Relaxed structures from a DFT study of Ag on Al's site in Ga3AlAs4 (P-43m)

They can include metastable forms and reference structures, such as a clean host or a free molecule. Learned potentials proposed many of the starting structures, and made any amorphous part.

A periodic cell (AgAl5As24Ga18, charge -2), relaxed in r2SCAN:
48
Lattice="-5.6712 -5.6712 5.6712 -5.6712 5.6712 5.6712 -5.6712 0 -11.3425" pbc="T T T"
As -9.94 -1.425 -7.071
As -7.072 1.391 -7.12
Al -5.661 0.01 -5.697
Ga -8.503 2.818 -5.734
Ag -11.342 5.67 -5.67
Ga -8.514 -2.833 -5.622
As -7.064 -1.384 -4.251
As -9.933 1.429 -4.26
As -9.895 -4.218 -4.216
Ga -11.302 -2.832 -2.841
Ga -5.667 -2.813 -2.819
Ga -14.182 -0.062 -2.823
Ga -8.516 0.018 -2.845
Ga -2.825 0.047 -2.843
Ga -11.405 2.817 -2.827
As -7.078 -4.24 -1.391
As -9.934 -1.377 -1.395
As -4.229 -1.414 -1.417
As -12.783 1.393 -1.384
As -7.085 1.433 -1.427
As -9.929 4.247 -1.43
Ga -8.508 -2.805 -0.001
Al -11.362 0.01 0.029
Al -5.657 0.01 -0.03
Ga -8.51 2.851 -0.002
As -9.937 -4.238 1.391
As -12.786 -1.415 1.416
As -7.082 -1.377 1.394
As -9.932 1.433 1.425
As -4.232 1.394 1.381
As -7.088 4.245 1.427
Ga -11.35 -2.813 2.817
Ga -5.713 -2.832 2.839
Ga -2.835 -0.062 2.82
Ga -14.19 0.048 2.838
Ga -8.502 0.018 2.842
Ga -5.611 2.817 2.824
As -7.117 -4.221 4.213
As -4.23 4.211 4.224
As -9.951 -1.385 4.25
As -7.083 1.429 4.257
Ga -8.498 -2.835 5.616
Al -11.355 0.009 5.697
Al -5.673 -0.007 5.671
Ga -8.513 2.819 5.729
As -7.075 -1.427 7.07
As -9.943 1.392 7.118
As -7.116 4.209 7.117

A periodic cell (AgAl5As24Ga18), relaxed in r2SCAN:
48
Lattice="-5.6712 -5.6712 5.6712 -5.6712 5.6712 5.6712 -5.6712 0 -11.3425" pbc="T T T"
As -7.14 1.426 -7.083
Ga -8.531 -2.907 -5.665
Al -5.723 -0.009 -5.693
Ga -8.524 2.907 -5.676
As -7.124 -1.436 -4.267
As -4.312 1.422 -4.301
As -9.948 1.465 -4.272
As -9.841 -4.34 -4.151
Ga -14.077 -0.008 -2.918
Ga -8.533 0.014 -2.865
Ga -2.925 -0.019 -2.927
Ga -11.334 -2.899 -2.846
Ga -5.695 -2.838 -2.834
Ga -11.35 2.899 -2.844
As -9.932 -1.423 -1.435
As -4.286 -1.405 -1.438
As -12.74 1.42 -1.438
As -7.102 1.407 -1.432
As -9.922 4.256 -1.393
Ga -8.52 -2.829 0
Al -11.336 0 0
Al -5.697 -0.002 0.002
Ga -8.518 2.808 -0.001
As -12.745 -1.408 1.435
As -7.101 -1.427 1.436
As -9.93 1.407 1.436
As -4.293 1.422 1.434
As -7.109 4.257 1.391
As -1.53 -1.337 1.522
Ga -5.694 -2.904 2.841
Ga -11.34 -2.833 2.839
Ga -5.681 2.902 2.839
Ga -14.105 -0.023 2.923
Ga -8.496 0.015 2.864
Ga -2.951 0.002 2.916
As -7.192 -4.339 4.153
As -4.319 -1.478 4.302
As -9.908 -1.43 4.268
As -12.727 1.422 4.304
As -7.081 1.467 4.272
Ga -8.501 -2.902 5.656
Al -11.31 -0.004 5.693
Al -5.679 0.016 5.67
Ga -8.504 2.909 5.671
Ag -5.681 5.655 5.672
As -7.039 -1.477 7.033
As -9.885 1.425 7.085
As -9.832 -1.336 9.826

A periodic cell (AgAl5As24Ga18, atomic moments summing to 1.2 μB), relaxed in r2SCAN:
48
Lattice="-5.6712 -5.6712 5.6712 -5.6712 5.6712 5.6712 -5.6712 0 -11.3425" pbc="T T T"
As -7.083 1.402 -7.096
Ga -8.486 -2.83 -5.692
Al -5.661 0 -5.681
Ga -8.49 2.842 -5.696
As -7.088 -1.402 -4.261
As -9.928 1.446 -4.269
As -9.86 -4.218 -4.222
Ga -11.354 -2.85 -2.851
Ga -14.13 -0.017 -2.877
Ga -8.516 0.018 -2.851
Ga -11.355 2.86 -2.85
Ga -5.677 -2.827 -2.841
Ga -2.858 -0.016 -2.844
As -15.497 -1.411 -1.481
As -7.09 -4.241 -1.414
As -9.926 -1.412 -1.428
As -4.27 -1.421 -1.416
As -12.752 1.414 -1.43
As -7.085 1.418 -1.419
As -9.92 4.253 -1.421
Ga -8.509 -2.821 -0.002
Al -11.344 0.005 -0.001
Al -5.674 0.002 0.002
Ga -8.506 2.833 -0.002
As -9.929 -4.242 1.411
As -12.747 -1.422 1.412
As -7.089 -1.416 1.431
As -9.927 1.419 1.417
As -4.264 1.414 1.425
As -7.093 4.255 1.421
As -1.521 -1.413 1.484
Ga -11.34 -2.826 2.837
Ga -14.157 -0.019 2.84
Ga -8.5 0.018 2.848
Ga -5.656 2.86 2.846
Ga -5.66 -2.855 2.851
Ga -2.886 -0.012 2.874
As -7.16 -4.219 4.228
As -9.931 -1.398 4.258
As -4.283 -1.422 4.285
As -7.085 1.447 4.265
Ga -8.533 -2.826 5.684
Al -11.356 0.003 5.68
Al -5.673 0.018 5.671
Ga -8.524 2.843 5.688
Ag -5.672 5.597 5.669
As -7.061 -1.423 7.055
As -9.93 1.402 7.095

A periodic cell (AgAl5As24Ga18, charge +2, atomic moments summing to 1.2 μB), relaxed in r2SCAN:
48
Lattice="-5.6712 -5.6712 5.6712 -5.6712 5.6712 5.6712 -5.6712 0 -11.3425" pbc="T T T"
As -7.107 1.424 -7.081
Ga -8.491 -2.849 -5.709
Al -5.689 -0.007 -5.672
Ga -8.493 2.865 -5.632
As -7.106 -1.426 -4.257
As -9.925 1.439 -4.262
As -9.84 -4.259 -4.173
Ga -14.109 0.033 -2.889
Ga -2.899 -0.034 -2.892
Ga -11.368 -2.853 -2.836
Ga -8.507 0.008 -2.85
Ga -5.663 2.828 -2.827
Ga -11.286 2.874 -2.834
As -15.502 -1.408 -1.492
As -7.071 -4.239 -1.401
As -9.911 -1.424 -1.435
As -4.287 -1.406 -1.429
As -12.735 1.428 -1.437
As -7.088 1.412 -1.424
As -9.911 4.268 -1.392
Ga -8.51 -2.837 -0.004
Al -11.321 -0.001 -0.006
Al -5.695 -0.001 0.008
Ga -8.503 2.813 -0.004
As -9.948 -4.241 1.395
As -12.727 -1.406 1.428
As -7.105 -1.426 1.431
As -9.92 1.417 1.421
As -4.282 1.429 1.435
As -7.103 4.272 1.395
As -1.516 -1.418 1.51
Ga -5.65 -2.851 2.825
Ga -8.507 0.008 2.844
Ga -11.351 2.827 2.822
Ga -5.723 2.878 2.832
Ga -14.116 -0.042 2.889
Ga -2.904 0.036 2.885
As -7.181 -4.251 4.175
As -9.914 -1.419 4.252
As -4.286 -1.44 4.28
As -7.087 1.441 4.26
Ga -8.514 2.868 5.629
Ga -8.529 -2.843 5.697
Al -11.327 -0.004 5.667
Al -5.673 0.024 5.672
Ag -5.679 5.663 5.673
As -7.063 -1.438 7.06
As -9.909 1.423 7.083

A periodic cell (AgAl5As24Ga18, charge +4), relaxed in r2SCAN:
48
Lattice="-5.6712 -5.6712 5.6712 -5.6712 5.6712 5.6712 -5.6712 0 -11.3425" pbc="T T T"
As -7.099 1.419 -7.079
Ga -8.477 -2.821 -5.725
Al -5.682 -0.013 -5.658
Ga -8.499 2.84 -5.613
As -9.918 1.414 -4.251
As -4.276 1.429 -4.259
As -9.844 -4.225 -4.188
As -7.103 -1.422 -4.246
Ga -2.896 -0.063 -2.879
Ga -11.389 -2.834 -2.825
Ga -8.501 -0.013 -2.829
Ga -5.678 2.806 -2.818
Ga -11.263 2.854 -2.838
As -15.525 -1.438 -1.476
As -7.087 -4.239 -1.417
As -9.904 -1.43 -1.42
As -4.3 -1.41 -1.424
As -12.746 1.43 -1.436
As -7.098 1.413 -1.41
As -9.922 4.271 -1.397
Ga -8.519 -2.867 -0.004
Al -11.329 -0.009 -0.01
Al -5.707 -0.008 0.013
Ag -0.017 0.012 0.009
Ga -8.515 2.808 -0.006
As -12.731 -1.413 1.423
As -7.123 -1.439 1.42
As -9.924 1.417 1.413
As -4.285 1.428 1.439
As -7.107 4.271 1.397
As -1.521 -1.453 1.493
Ga -5.637 -2.834 2.817
Ga -8.528 -0.022 2.825
Ga -11.357 2.807 2.814
Ga -5.763 2.855 2.836
Ga -14.133 -0.065 2.872
Ga -2.891 0.051 2.874
As -7.184 -4.226 4.185
As -9.933 -1.423 4.241
As -7.112 1.411 4.25
As -4.282 -1.431 4.269
Ga -8.526 2.844 5.604
Ga -8.551 -2.825 5.714
Al -11.347 -0.013 5.653
Al -5.682 0.019 5.676
As -7.088 -1.428 7.08
As -9.932 1.419 7.079
Ga -8.47 0.056 8.47

A periodic cell (AgAl5As24Ga18, charge -1, atomic moments summing to 0.6 μB), relaxed in r2SCAN:
48
Lattice="-5.6712 -5.6712 5.6712 -5.6712 5.6712 5.6712 -5.6712 0 -11.3425" pbc="T T T"
As -7.102 1.41 -7.108
Al -5.687 0.002 -5.703
Ga -8.504 2.865 -5.709
Ga -8.516 -2.875 -5.649
As -7.09 -1.409 -4.268
As -9.932 1.448 -4.276
As -9.859 -4.281 -4.182
Ga -14.118 -0.035 -2.879
Ga -8.517 0.019 -2.862
Ga -2.874 0.017 -2.893
Ga -11.313 -2.865 -2.85
Ga -5.672 -2.821 -2.836
Ga -11.364 2.86 -2.844
As -7.056 -4.239 -1.385
As -9.925 -1.399 -1.424
As -4.252 -1.408 -1.433
As -12.75 1.409 -1.421
As -7.085 1.422 -1.436
As -9.918 4.255 -1.418
Ga -8.506 -2.815 -0.007
Al -11.34 0.007 0.008
Al -5.671 0.005 -0.017
Ga -8.503 2.836 -0.009
As -9.955 -4.241 1.372
As -12.757 -1.407 1.421
As -7.084 -1.402 1.412
As -9.921 1.425 1.421
As -4.259 1.41 1.405
As -7.091 4.256 1.406
As -1.486 -1.398 1.485
Ga -5.696 -2.871 2.837
Ga -11.337 -2.821 2.822
Ga -8.492 0.019 2.847
Ga -5.642 2.862 2.828
Ga -14.135 0.016 2.881
Ga -2.893 -0.027 2.867
As -7.155 -4.28 4.176
As -4.287 -1.454 4.284
As -9.923 -1.404 4.254
As -7.075 1.449 4.261
Ga -8.498 -2.867 5.632
Al -11.325 0.006 5.69
Al -5.669 0.003 5.664
Ga -8.502 2.865 5.694
Ag -5.67 5.661 5.665
As -7.05 -1.452 7.043
As -9.904 1.409 7.096
As -9.854 -1.399 9.852

A periodic cell (AgAl5As24Ga18, charge +1, atomic moments summing to 0.6 μB), relaxed in r2SCAN:
48
Lattice="-5.6712 -5.6712 5.6712 -5.6712 5.6712 5.6712 -5.6712 0 -11.3425" pbc="T T T"
As -7.114 1.432 -7.069
Ga -8.513 -2.871 -5.698
Al -5.696 -0.003 -5.669
Ga -8.506 2.9 -5.664
As -7.122 -1.427 -4.263
As -4.276 1.429 -4.265
As -9.938 1.473 -4.27
As -9.867 -4.285 -4.195
Ga -14.08 0.02 -2.928
Ga -8.525 0.021 -2.858
Ga -2.89 -0.035 -2.878
Ga -11.362 -2.875 -2.847
Ga -5.69 -2.834 -2.841
Ga -11.33 2.9 -2.841
As -15.468 -1.348 -1.533
As -7.084 -4.24 -1.4
As -9.926 -1.423 -1.44
As -4.292 -1.406 -1.426
As -12.739 1.43 -1.443
As -7.094 1.412 -1.42
As -9.92 4.265 -1.39
Ga -8.516 -2.825 0.003
Al -11.334 0.006 -0.006
Al -5.692 0.003 0.014
Ga -8.512 2.816 0.003
As -12.733 -1.406 1.431
As -7.099 -1.427 1.447
As -9.928 1.412 1.43
As -4.289 1.434 1.445
As -7.104 4.269 1.396
As -1.56 -1.346 1.546
Ga -5.658 -2.876 2.849
Ga -11.337 -2.831 2.848
Ga -5.696 2.901 2.842
Ga -14.135 -0.04 2.883
Ga -8.498 0.019 2.864
Ga -2.944 0.036 2.931
As -7.159 -4.285 4.203
As -9.905 -1.422 4.27
As -4.309 -1.44 4.304
As -7.086 1.474 4.276
Ga -8.512 -2.87 5.693
Al -11.33 0.002 5.674
Al -5.676 0.037 5.675
Ga -8.516 2.901 5.67
Ag -5.677 5.52 5.674
As -7.042 -1.443 7.04
As -9.907 1.428 7.08

A periodic cell (AgAl5As24Ga18, charge +1, atomic moments summing to 1.8 μB), relaxed in r2SCAN:
48
Lattice="-5.6712 -5.6712 5.6712 -5.6712 5.6712 5.6712 -5.6712 0 -11.3425" pbc="T T T"
As -7.092 1.41 -7.091
Ga -8.493 -2.819 -5.691
Al -5.674 -0.004 -5.671
Ga -8.503 2.822 -5.648
As -7.092 -1.411 -4.251
As -9.926 1.407 -4.254
As -9.869 -4.201 -4.194
Ga -2.868 -0.023 -2.856
Ga -11.369 -2.823 -2.824
Ga -5.684 -2.839 -2.84
Ga -8.507 0 -2.834
Ga -11.311 2.823 -2.825
Ga -5.682 2.831 -2.833
As -7.094 -4.244 -1.409
As -9.924 -1.412 -1.416
As -4.274 -1.419 -1.42
As -12.763 1.415 -1.415
As -7.094 1.418 -1.416
As -9.926 4.257 -1.411
Ga -8.516 -2.832 -0.001
Al -11.346 -0.003 0.005
Al -5.685 -0.001 -0.005
Ag -0.013 -0.006 0.005
Ga -8.518 2.824 -0.001
As -9.939 -4.244 1.409
As -12.757 -1.419 1.418
As -7.106 -1.411 1.414
As -9.938 1.419 1.418
As -4.264 1.414 1.416
As -7.105 4.254 1.41
As -1.494 -1.49 1.481
Ga -5.659 -2.819 2.819
Ga -8.528 -0.004 2.833
Ga -2.862 0.009 2.847
Ga -5.715 2.823 2.824
Ga -14.161 -0.023 2.853
As -7.157 -4.202 4.189
As -9.941 -1.415 4.249
As -4.202 4.195 4.195
As -4.268 -1.42 4.262
As -7.104 1.405 4.251
Ga -8.531 2.818 5.643
Ga -8.533 -2.823 5.685
Al -11.358 -0.006 5.67
Al -5.681 0.003 5.672
As -7.093 -1.419 7.082
As -9.943 1.409 7.091
Ga -8.496 0.017 8.492

A periodic cell (AgAl5As24Ga18, charge +3, atomic moments summing to 0.6 μB), relaxed in r2SCAN:
48
Lattice="-5.6712 -5.6712 5.6712 -5.6712 5.6712 5.6712 -5.6712 0 -11.3425" pbc="T T T"
As -9.95 -1.417 -7.062
As -7.091 1.431 -7.074
Ga -8.48 -2.83 -5.72
Al -11.341 0.034 -5.667
Al -5.673 -0.003 -5.66
Ag -11.343 5.633 -5.664
Ga -8.485 2.86 -5.629
As -12.734 -1.416 -4.276
As -7.101 -1.415 -4.253
As -9.918 1.449 -4.258
As -9.846 -4.218 -4.189
Ga -14.112 0.046 -2.893
Ga -2.876 -0.048 -2.868
Ga -11.378 -2.835 -2.831
Ga -8.5 0.012 -2.842
Ga -5.663 2.83 -2.82
Ga -11.28 2.877 -2.837
As -15.488 -1.4 -1.492
As -7.081 -4.228 -1.416
As -9.903 -1.413 -1.426
As -4.287 -1.403 -1.423
As -12.74 1.438 -1.441
As -7.081 1.419 -1.41
As -9.91 4.274 -1.392
Ga -8.506 -2.837 0
Al -11.328 0.007 -0.008
Al -5.683 0.006 0.018
Ga -8.5 2.818 -0.001
As -9.932 -4.232 1.415
As -12.723 -1.402 1.428
As -7.103 -1.42 1.435
As -9.919 1.422 1.416
As -4.269 1.442 1.445
As -7.096 4.279 1.4
As -1.532 -1.411 1.508
Ga -5.629 -2.839 2.833
Ga -8.506 0.009 2.845
Ga -11.345 2.83 2.82
Ga -5.725 2.876 2.836
Ga -14.134 -0.051 2.87
Ga -2.894 0.051 2.894
As -7.167 -4.222 4.199
As -9.914 -1.409 4.252
As -7.089 1.448 4.262
Ga -8.52 2.86 5.63
Ga -8.528 -2.826 5.712
Al -11.337 0.001 5.66
As -9.919 1.428 7.084

A periodic cell (AgAl11As48Ga36, charge -1, atomic moments summing to 0.6 μB), relaxed in r2SCAN:
96
Lattice="5.6712 11.3425 5.6712 5.6712 5.6712 -11.3425 -5.6712 11.3425 -5.6712" pbc="T T T"
As 1.437 18.451 -15.551
Ga 2.834 17.055 -14.174
As 1.421 15.592 -12.768
Al 5.672 11.319 -11.34
Ga 2.83 14.165 -11.348
Al -0.002 16.993 -11.348
Al 5.672 17.003 -11.34
Ga 2.84 19.848 -11.34
As 4.259 9.903 -9.928
As 1.414 12.746 -9.925
As -1.426 15.586 -9.921
As 4.256 15.579 -9.927
As 1.413 18.42 -9.933
As 4.25 21.271 -9.923
Ga 5.724 8.515 -8.498
Ga 2.845 11.32 -8.515
Ga -0.021 14.145 -8.503
Ga 5.686 14.168 -8.499
Ga 2.838 17 -8.512
Ga -0.002 19.835 -8.508
Ga 5.673 19.846 -8.513
Ga 2.832 22.681 -8.501
Ga 5.661 25.503 -8.498
As 4.273 7.086 -7.097
As 1.416 9.917 -7.093
As 7.092 9.951 -7.061
As -1.44 12.743 -7.068
As 4.256 12.748 -7.09
As 1.415 15.572 -7.106
As 7.104 15.595 -7.096
As 4.262 18.419 -7.094
As 9.892 18.446 -7.108
As 1.411 21.26 -7.088
As 7.065 21.284 -7.093
As 4.241 24.085 -7.063
Ga 2.837 8.488 -5.681
Ag -5.659 11.34 -5.676
Al -0.012 11.321 -5.668
Al 5.662 11.335 -5.654
Ga 2.834 14.162 -5.672
Ga 8.507 14.16 -5.663
Al 0.008 16.99 -5.69
Al 5.686 16.999 -5.675
Ga 2.838 19.835 -5.677
Ga 8.51 19.853 -5.72
Al 5.659 22.676 -5.662
Ga -2.842 14.169 -5.617
As 1.416 7.082 -4.252
As -1.437 9.921 -4.253
As 4.242 9.913 -4.251
As 1.407 12.749 -4.258
As 4.257 15.588 -4.263
As 1.423 18.397 -4.29
As 7.103 18.429 -4.275
As 4.246 21.255 -4.25
As 7.069 12.745 -4.247
As 9.907 15.521 -4.232
As -1.4 15.61 -4.249
Ga 8.537 17.006 -2.861
Ga 0.025 19.819 -2.856
Ga 2.823 5.65 -2.824
Ga -0.012 8.501 -2.839
Ga 2.83 11.336 -2.829
Ga 0.001 14.176 -2.828
Ga 5.671 14.172 -2.833
Ga -2.827 17.011 -2.826
Ga 2.844 17.007 -2.843
Ga 5.678 19.832 -2.849
Ga 2.802 22.65 -2.806
As 1.411 4.228 -1.409
As -1.415 7.073 -1.415
As 4.252 7.077 -1.416
As 1.416 9.913 -1.416
As -1.397 12.757 -1.396
As 4.255 12.754 -1.411
As 1.42 15.602 -1.423
As 7.099 15.588 -1.422
As -1.411 18.426 -1.42
As 4.283 18.405 -1.428
As 1.422 21.175 -1.438
Ga 2.843 8.499 0.013
Al 5.668 11.329 0.012
Ga 2.832 14.179 0
Ga 8.492 14.162 0.012
Al 0.002 17.012 0.002
Al 5.686 17.004 -0.007
Ga 2.844 19.826 -0.028
As 1.415 7.075 1.414
As 4.252 9.922 1.429
As 1.4 12.758 1.394
As 7.067 12.751 1.436
As 4.253 15.608 1.399
As 1.417 18.428 1.414
Ga 2.841 11.386 2.836
Ga 5.623 14.172 2.846
Ga 2.828 17.01 2.829

A periodic cell (AgAl11As48Ga36, charge +1, atomic moments summing to 1.8 μB), relaxed in r2SCAN:
96
Lattice="5.6712 11.3425 5.6712 5.6712 5.6712 -11.3425 -5.6712 11.3425 -5.6712" pbc="T T T"
Ga -0.004 14.182 -14.175
As 1.417 15.602 -12.764
Ga 2.833 8.516 -11.319
Al 0.009 11.345 -11.34
Ga -2.831 14.18 -11.341
Ga 2.84 14.18 -11.344
Al 0.005 17.012 -11.341
Ga 2.84 19.85 -11.339
As 4.259 9.93 -9.918
As 1.422 12.763 -9.931
As -1.418 15.6 -9.928
As 4.256 15.603 -9.929
As 1.417 18.434 -9.93
As 4.254 21.278 -9.922
Ga 2.824 5.68 -8.489
Ga 0.002 8.509 -8.504
Ga 5.667 8.514 -8.493
Ga 2.836 11.348 -8.503
Ga -2.814 11.352 -8.52
Ga 0.003 14.18 -8.513
Ga 5.668 14.177 -8.511
Ga 2.838 17.017 -8.511
Ga 5.672 19.851 -8.506
Ga 2.832 22.685 -8.5
As 4.256 7.088 -7.083
As 1.419 9.928 -7.092
As 7.098 9.935 -7.082
As -1.407 12.761 -7.089
As 4.26 12.762 -7.086
As 1.422 15.597 -7.099
As 7.085 15.598 -7.089
As 4.259 18.431 -7.092
As 1.413 21.262 -7.091
As 7.094 21.269 -7.093
As 4.25 24.094 -7.077
Al 0.005 5.673 -5.664
Ga -2.832 8.512 -5.678
Ga 2.833 8.507 -5.671
Al 0.004 11.34 -5.67
Al 5.66 11.334 -5.669
Ga -2.819 14.186 -5.679
Ga 2.833 14.177 -5.674
Ga 8.49 14.168 -5.672
Al 0.005 17.007 -5.685
Al 5.669 17.012 -5.671
Ga 2.839 19.847 -5.678
As 1.415 7.091 -4.254
As -1.419 9.93 -4.257
As 4.247 9.925 -4.252
As 7.072 12.747 -4.25
As 1.416 12.763 -4.26
As 4.256 15.593 -4.259
As 1.423 18.418 -4.271
As 7.086 18.429 -4.255
As 4.265 21.259 -4.267
As -4.218 12.815 -4.222
As -1.407 15.607 -4.248
As 9.86 15.56 -4.207
Ga 0 19.84 -2.853
Ga 0.029 2.845 -2.842
Ga -2.832 5.683 -2.833
Ga 2.844 5.678 -2.839
Ga 0.002 8.509 -2.834
Ga 5.67 8.503 -2.842
Ga -2.834 11.347 -2.837
Ga 2.833 11.345 -2.836
Ga 0.006 14.177 -2.836
Ga 5.667 14.175 -2.832
Ga 2.843 17.014 -2.839
As 1.464 21.234 -1.486
As 1.429 4.26 -1.416
As -1.408 7.091 -1.412
As 4.259 7.091 -1.415
As 1.416 9.931 -1.417
As -1.41 12.768 -1.413
As 4.252 12.758 -1.416
As 1.422 15.604 -1.42
As 7.078 15.586 -1.407
As -1.413 18.437 -1.415
As 4.266 18.421 -1.42
Al 0.004 5.668 0.001
Ga 2.835 8.507 -0.005
Al 0.001 11.343 -0.001
Al 5.673 11.34 -0.006
Ga 2.84 14.178 -0.002
Al 0.003 17.014 0
Ag 0.007 22.665 0.007
As 1.416 7.094 1.412
As 4.256 9.928 1.413
As 1.413 12.769 1.41
As 7.09 12.754 1.412
As 4.251 15.596 1.422
As 1.415 18.438 1.413
Ga 2.834 5.677 2.833
Ga 2.828 11.332 2.828
As 4.22 12.799 4.215

A periodic cell (AgAl11As48Ga36, charge -2), relaxed in r2SCAN:
96
Lattice="5.6712 11.3425 5.6712 5.6712 5.6712 -11.3425 -5.6712 11.3425 -5.6712" pbc="T T T"
As 1.411 15.583 -12.78
Ga 2.821 14.164 -11.36
Al -0.005 16.991 -11.359
Ga 2.842 19.842 -11.341
As 4.258 9.888 -9.934
As 1.414 12.733 -9.936
As -1.422 15.572 -9.934
As 4.261 15.567 -9.936
As 1.415 18.41 -9.931
As 4.254 21.262 -9.92
Ga 5.725 8.488 -8.511
Ga 2.84 11.307 -8.524
Ga -0.017 14.136 -8.511
Ga 5.688 14.165 -8.494
Ga 2.842 16.986 -8.518
Ga -0.006 19.828 -8.508
Ga 5.68 19.835 -8.516
Ga 2.827 22.666 -8.49
Ga 5.615 25.505 -8.51
As 4.257 7.063 -7.112
As 1.411 9.901 -7.095
As 7.089 9.937 -7.064
As -1.439 12.735 -7.088
As 4.253 12.732 -7.093
As 1.412 15.567 -7.107
As 7.111 15.578 -7.083
As 4.265 18.404 -7.1
As 1.412 21.238 -7.078
As 7.074 21.273 -7.1
As 4.242 24.069 -7.058
Ga 2.833 8.464 -5.69
Al -0.014 11.32 -5.679
Al 5.661 11.324 -5.653
Ga 2.836 14.158 -5.678
Al 0.02 16.995 -5.683
Al 5.691 16.991 -5.674
Ga 2.858 19.826 -5.671
Ga 8.514 19.824 -5.731
Al 5.669 22.659 -5.683
Ga 2.808 25.477 -5.655
Ga -2.839 14.158 -5.619
Ga 8.513 14.162 -5.612
As 1.407 7.062 -4.259
As -1.436 9.911 -4.263
As 4.237 9.896 -4.261
As 1.412 12.738 -4.257
As -1.392 15.608 -4.256
As 4.266 15.568 -4.26
As 1.435 18.394 -4.282
As 7.12 18.399 -4.266
As 4.288 21.244 -4.273
As 7.061 12.723 -4.238
As -4.229 12.773 -4.23
As 9.902 15.549 -4.227
Ga -0.016 8.493 -2.853
Ga 5.689 19.806 -2.865
Ga 2.82 5.636 -2.833
Ga 2.827 11.315 -2.831
Ga -2.846 11.377 -2.848
Ga 0.002 14.171 -2.831
Ga 5.673 14.155 -2.815
Ga 8.513 16.932 -2.842
Ga -2.814 17.01 -2.815
Ga 2.854 16.995 -2.846
Ga 0.06 19.833 -2.831
Ga 2.832 22.603 -2.832
As 1.411 4.217 -1.414
As -1.421 7.065 -1.423
As 4.25 7.06 -1.419
As 1.409 9.895 -1.412
As -1.403 12.745 -1.405
As 4.244 12.734 -1.407
As 1.424 15.59 -1.419
As 7.071 15.572 -1.385
As -1.406 18.438 -1.407
As 4.286 18.397 -1.43
As 1.445 21.221 -1.443
Ga 2.835 19.833 -0.059
Al -0.002 5.641 -0.003
Ga 2.85 8.494 0.016
Al -0.002 11.329 -0.004
Al 5.67 11.32 0.017
Ga 2.827 14.163 0.008
Al 0.004 17.013 0.002
Al 5.661 16.987 -0.004
Ag 0.002 22.663 0.002
As 1.419 7.063 1.418
As 4.261 9.907 1.438
As 1.402 12.734 1.402
As 7.077 12.728 1.447
As 4.244 15.601 1.402
As 1.412 18.442 1.41
Ga 2.85 11.373 2.848
Ga 5.614 14.153 2.841
Ga 2.815 17.006 2.814
As 4.232 12.767 4.231

A periodic cell (AgAl11As48Ga36, atomic moments summing to 1.2 μB), relaxed in r2SCAN:
96
Lattice="5.6712 11.3425 5.6712 5.6712 5.6712 -11.3425 -5.6712 11.3425 -5.6712" pbc="T T T"
Ga 2.824 11.361 -14.183
Ga -0.012 14.183 -14.166
As 4.254 12.759 -12.754
As 1.414 15.603 -12.753
As 4.249 24.119 -12.758
As 4.263 18.444 -12.747
Al 5.67 11.336 -11.341
Al -0.004 11.357 -11.339
Ga 2.835 14.183 -11.341
Al -0.009 17.016 -11.343
Al 5.667 17.012 -11.343
Ga 2.828 19.86 -11.34
Al 5.666 22.706 -11.342
As 4.253 9.915 -9.934
As 1.421 12.761 -9.924
As 7.082 12.763 -9.927
As -1.422 15.597 -9.921
As 4.253 15.601 -9.92
As 1.41 18.434 -9.929
As 7.065 18.452 -9.944
As 4.243 21.29 -9.93
Ga 0 8.512 -8.512
Ga 5.678 8.505 -8.507
Ga -2.833 11.34 -8.508
Ga 2.838 11.333 -8.512
Ga 8.505 11.353 -8.506
Ga -0.002 14.177 -8.507
Ga 5.675 14.185 -8.501
Ga 2.831 17.021 -8.508
Ga 8.49 17.047 -8.517
Ga 5.656 19.867 -8.514
Ga 2.821 22.695 -8.504
As 4.25 7.088 -7.096
As 1.415 9.925 -7.087
As 7.086 9.944 -7.08
As -1.423 12.763 -7.089
As 4.248 12.762 -7.095
As 1.415 15.599 -7.092
As 7.084 15.614 -7.086
As 4.25 18.439 -7.091
As 9.869 18.479 -7.129
As 1.404 21.273 -7.087
As 7.064 21.296 -7.102
As 4.238 24.099 -7.074
Ga 2.825 2.841 -5.665
Al 0.002 5.681 -5.668
Ga -2.819 8.508 -5.679
Ga 2.834 8.504 -5.674
Al -0.003 11.346 -5.675
Al 5.653 11.345 -5.672
Ga -2.831 14.183 -5.66
Ga 2.83 14.179 -5.673
Ga 8.493 14.185 -5.666
Al 0 17.02 -5.682
Al 5.667 17.025 -5.67
Ag 11.326 17.028 -5.684
Ga 2.83 19.856 -5.676
Ga 8.485 19.868 -5.7
As -1.408 9.93 -4.251
As 4.245 9.927 -4.253
As 1.412 12.761 -4.255
As 7.066 12.756 -4.253
As 4.249 15.603 -4.262
As 1.415 18.43 -4.266
As 7.089 18.438 -4.258
As 4.261 21.268 -4.268
As 1.415 7.092 -4.248
As -4.207 12.786 -4.21
As -1.408 15.618 -4.25
As 9.883 15.557 -4.209
Ga 2.827 5.666 -2.829
Ga 0 8.51 -2.828
Ga 5.664 8.508 -2.838
Ga -2.826 11.35 -2.826
Ga 2.833 11.35 -2.833
Ga 0.002 14.189 -2.837
Ga 5.66 14.184 -2.838
Ga 2.835 17.024 -2.842
Ga 8.494 17.014 -2.834
Ga 0.003 19.86 -2.837
As 1.407 4.243 -1.415
As 4.246 7.091 -1.416
As 1.421 9.93 -1.412
As 4.249 12.767 -1.413
As 1.408 15.619 -1.421
As 7.071 15.594 -1.409
As 4.269 18.424 -1.426
As 1.465 21.227 -1.444
Ga 2.84 8.514 0.011
Al 5.671 11.354 0.005
Ga 2.825 14.196 -0.008
As 4.253 9.944 1.422
As 7.082 12.766 1.431
As 4.236 15.624 1.4
As 1.412 18.452 1.413
Ga 5.635 14.192 2.825
